Computed values

Formula & Space group & Case & Theory & Remark & Result \\
\hline
Cr2Cl3Br3 & - & sheet & HSE06 & doubtful & CBM depth below vacuum 4.26 eV \\
ordered Si$_{1.5}$Ge$_{0.5}$As$_2$O & #1 & - & mBJ & - & conduction-band effective mass 0.38 m0 \\